a-InGaZnO4 (cooling rate 3 K/ps), O atom (neighbours Ga at 1.95 Å (which has 4 O), Zn at 1.98 Å (4 O), Ga at 2.06 Å (5 O), Zn at 2.11 Å (4 O); H at 2.26 Å; 2.26 Å from the defect) at interstitial H (charge 0; as H on metal; nearest metals Zn at 1.8 Å, Ga at 2.1 Å, Ga at 2.4 Å, Ga at 2.6 Å and Ga at 3.3 Å)
functional: DFT (r2SCAN)
remark: a learned potential made the glass; the structure isn't a minimum in HSE06; this form is never the stable one in HSE06
¹⁷O Fermi contact term: -47.0 MHz
¹⁷O hyperfine principal value (smallest in magnitude): -22.0 MHz
intermediate-magnitude principal value of the ¹⁷O hyperfine tensor: -22.0 MHz
¹⁷O hyperfine principal value (largest in magnitude): -97.0 MHz